{"formula": "theta-aluminum oxide", "case": "S interstitial, at the lowest point of the migration energy curve", "xc": "r2SCAN", "remark": "not checked against measurements", "P_min (q = -2, EF at VBM), lowest principal value of the elastic dipole tensor Pij (P > 0 for expansion) [eV]": 3.7, "middle eigenvalue of the elastic dipole tensor, charge state -2, EF at the valence band maximum (positive for lattice expansion) [eV]": 31.0, "largest principal value of the elastic dipole tensor in charge state -2 with the Fermi level at the VBM (positive for lattice expansion) [eV]": 44.8}
{"formula": "cubic indium phosphide", "sg": "No. 216", "case": "complex formed by Cd replacing In and a P-on-In antisite, lowest-energy configuration for each charge state", "xc": "r2SCAN", "P_min (q = -1, EF at VBM), lowest principal value of the elastic dipole tensor Pij (P > 0 for expansion) [eV]": -8.6, "middle eigenvalue of the elastic dipole tensor, charge state -1, EF at the valence band maximum (positive for lattice expansion) [eV]": -8.3, "largest principal value of the elastic dipole tensor in charge state -1 with the Fermi level at the VBM (positive for lattice expansion) [eV]": 0.9}
{"formula": "4H-silicon carbide", "case": "complex formed by B replacing C and vanadium replacing Si, lowest-energy configuration for each charge state", "xc": "DD-r2SCAN", "remark": "not checked against measurements", "minimum principal component of the elastic dipole tensor for q = 0 (positive = expansive) [eV]": 2.4, "middle principal value of the elastic dipole tensor Pij at q = 0 (positive = expands the crystal) [eV]": 12.3, "largest principal value of the elastic dipole tensor in charge state 0 (positive for lattice expansion) [eV]": 12.3}
{"formula": "zinc-blende gallium arsenide", "sg": "No. 216", "case": "complex formed by Cu replacing Ga and a Ga-on-As antisite, lowest-energy configuration for each charge state", "xc": "HSEsol", "remark": "the spin is unsure", "minimum principal component of the elastic dipole tensor for q = 0 (positive = expansive) [eV]": -6.7, "middle principal value of the elastic dipole tensor Pij at q = 0 (positive = expands the crystal) [eV]": 1.1, "largest principal value of the elastic dipole tensor in charge state 0 (positive for lattice expansion) [eV]": 8.2}
{"formula": "α-quartz silica", "case": "complex formed by N replacing O and Zr replacing Si, lowest-energy configuration for each charge state", "xc": "HSE06", "remark": "depends on the cell's size; not checked against measurements", "P_min (q = +1, EF at VBM), lowest principal value of the elastic dipole tensor Pij (P > 0 for expansion) [eV]": -18.3, "middle eigenvalue of the elastic dipole tensor, charge state +1, EF at the valence band maximum (positive for lattice expansion) [eV]": 4.7, "largest principal value of the elastic dipole tensor in charge state +1 with the Fermi level at the VBM (positive for lattice expansion) [eV]": 16.4}
{"formula": "beta-gallium(III) oxide", "case": "complex formed by Ti replacing Ga and Zn replacing Ga, lowest-energy configuration for each charge state", "xc": "DD-r2SCAN", "remark": "the supercell may bias an open shell's anisotropy; not checked against measurements", "P_min (q = -1, EF at VBM), lowest principal value of the elastic dipole tensor Pij (P > 0 for expansion) [eV]": 7.2, "middle eigenvalue of the elastic dipole tensor, charge state -1, EF at the valence band maximum (positive for lattice expansion) [eV]": 7.7, "largest principal value of the elastic dipole tensor in charge state -1 with the Fermi level at the VBM (positive for lattice expansion) [eV]": 9.7}
{"formula": "rhombohedral perovskite LAO", "case": "complex formed by Ca replacing La and a vacant O site, lowest-energy configuration for each charge state", "xc": "HSE06", "remark": "rough, as the host's stress is far from linear; the pair may not be bound; not checked against measurements", "P_min (q = -1, EF at VBM), lowest principal value of the elastic dipole tensor Pij (P > 0 for expansion) [eV]": -7.3, "middle eigenvalue of the elastic dipole tensor, charge state -1, EF at the valence band maximum (positive for lattice expansion) [eV]": -2.1, "largest principal value of the elastic dipole tensor in charge state -1 with the Fermi level at the VBM (positive for lattice expansion) [eV]": -2.0}
{"formula": "cubic gallium phosphide", "case": "complex formed by Mg replacing Ga and a vacant P site, lowest-energy configuration for each charge state", "xc": "DD-r2SCAN", "remark": "not checked against measurements", "P_min (q = -1, EF at VBM), lowest principal value of the elastic dipole tensor Pij (P > 0 for expansion) [eV]": -10.8, "middle eigenvalue of the elastic dipole tensor, charge state -1, EF at the valence band maximum (positive for lattice expansion) [eV]": -9.2, "largest principal value of the elastic dipole tensor in charge state -1 with the Fermi level at the VBM (positive for lattice expansion) [eV]": 0.1}
{"formula": "tetragonal hafnium silicate", "sg": "No. 141", "case": "complex formed by N replacing O and the H interstitial, lowest-energy configuration for each charge state", "xc": "HSE06", "remark": "not checked against measurements", "P_min (q = +2, EF at VBM), lowest principal value of the elastic dipole tensor Pij (P > 0 for expansion) [eV]": 1.8, "middle eigenvalue of the elastic dipole tensor, charge state +2, EF at the valence band maximum (positive for lattice expansion) [eV]": 7.8, "largest principal value of the elastic dipole tensor in charge state +2 with the Fermi level at the VBM (positive for lattice expansion) [eV]": 12.3}
{"formula": "ordered Hf₀.₅Zr₀.₅O₂", "sg": "No. 7", "case": "complex formed by Mg replacing Hf and Y replacing Zr, ordered alloy, lowest-energy configuration for each charge state", "xc": "r2SCAN", "remark": "the pair may not be bound; not checked against measurements", "P_min (q = -3, EF at VBM), lowest principal value of the elastic dipole tensor Pij (P > 0 for expansion) [eV]": 5.9, "middle eigenvalue of the elastic dipole tensor, charge state -3, EF at the valence band maximum (positive for lattice expansion) [eV]": 16.2, "largest principal value of the elastic dipole tensor in charge state -3 with the Fermi level at the VBM (positive for lattice expansion) [eV]": 18.3}
{"formula": "silicon-I", "case": "complex formed by a substitutional N impurity and a substitutional Sb impurity, lowest-energy configuration for each charge state", "xc": "DD-r2SCAN", "minimum principal component of the elastic dipole tensor for q = 0 (positive = expansive) [eV]": -14.1, "middle principal value of the elastic dipole tensor Pij at q = 0 (positive = expands the crystal) [eV]": -14.1, "largest principal value of the elastic dipole tensor in charge state 0 (positive for lattice expansion) [eV]": 7.8}
{"formula": "W", "sg": "Im-3m", "case": "Pt on W's site next to a vacancy of W, in the lowest form on its migration path", "xc": "PBEsol", "remark": "this method missed its lab check", "algebraically smallest eigenvalue of Pij, the elastic dipole tensor (positive if the crystal expands) [eV]": -15.8, "intermediate eigenvalue of the elastic dipole tensor (positive for lattice expansion) [eV]": -12.2, "largest principal value of the elastic dipole tensor (positive for lattice expansion) [eV]": -12.2}
{"formula": "monoclinic ZrO2", "sg": "P21/c", "case": "Nb on Zr's site next to a vacancy of Zr, in its lowest form at each charge", "xc": "HSE06", "remark": "not checked against measurements", "P_min (q = -3, EF at VBM), lowest principal value of the elastic dipole tensor Pij (P > 0 for expansion) [eV]": -5.7, "middle eigenvalue of the elastic dipole tensor, charge state -3, EF at the valence band maximum (positive for lattice expansion) [eV]": 1.4, "largest principal value of the elastic dipole tensor in charge state -3 with the Fermi level at the VBM (positive for lattice expansion) [eV]": 12.2}
{"formula": "rock-salt ZrN", "sg": "Fm-3m", "case": "Ag on Zr's site next to a vacancy of Zr, in the lowest form on its migration path", "xc": "r2SCAN", "remark": "a rival form or path lies close; not checked against measurements", "algebraically smallest eigenvalue of Pij, the elastic dipole tensor (positive if the crystal expands) [eV]": -5.9, "intermediate eigenvalue of the elastic dipole tensor (positive for lattice expansion) [eV]": 0.4, "largest principal value of the elastic dipole tensor (positive for lattice expansion) [eV]": 0.4}
{"formula": "hexagonal gallium nitride", "case": "complex formed by S replacing N and a vacant N site, lowest-energy configuration for each charge state", "xc": "HSE06", "remark": "not checked against measurements", "minimum principal component of the elastic dipole tensor for q = 0 (positive = expansive) [eV]": 4.2, "middle principal value of the elastic dipole tensor Pij at q = 0 (positive = expands the crystal) [eV]": 10.7, "largest principal value of the elastic dipole tensor in charge state 0 (positive for lattice expansion) [eV]": 26.7}
{"formula": "wurtzite aluminum nitride", "case": "complex formed by Ti replacing Al and Y replacing Al, lowest-energy configuration for each charge state", "xc": "HSE06", "remark": "not checked against measurements", "minimum principal component of the elastic dipole tensor for q = 0 (positive = expansive) [eV]": 13.4, "middle principal value of the elastic dipole tensor Pij at q = 0 (positive = expands the crystal) [eV]": 26.4, "largest principal value of the elastic dipole tensor in charge state 0 (positive for lattice expansion) [eV]": 28.1}